gaseous Ge(dmae)2 (name: bis(2-dimethylaminoethoxo)germanium) was studied in ωB97M-V//ωB97X-D3(BJ), where its root-mean-square radius of the orbital emptied by vertical ionization equals 2.2 Å.